According to ωB97X-D3(BJ), gaseous MnF (name: manganese monofluoride) has a d(Mn–F) of 1.837 Å.
According to ωB97X-D3(BJ), gaseous MnF⁺ (sextet, cation of: manganese monofluoride) has a d(Mn–F) of 1.738 Å.